Computed values

interstitial H near the interface of amorphous Al2O3 on bixbyite In2O3(001), 4.9 Å into the amorphous Al2O3 from interface 2, bonded to 1 O at charge +1, bonded to 2 Al at charge -1 by TASK (remark: one site in one model; one charge is only metastable; the same calculation in HSE06 missed its lab check) => +1/0 transition level above the VBM of bixbyite In₂O₃ 4.62 eV, +1/-1 transition level above the VBM of bixbyite In₂O₃ 3.13 eV